DFT results

| crystal | space group | system | theory | lattice parameter a [angstrom] | lattice parameter c [angstrom] | average nearest-neighbor distance at the 6-coordinate dopant site [angstrom] | ΔV_atom/V_atom [%] |
|---|---|---|---|---|---|---|---|
| Hf₃Zr₂TiN₆ | P3̄m1, trigonal | B_N (site 3 of 3), 1/24 substitution | r²SCAN | 3.194 | 15.64 | 2.221 | 0.723 |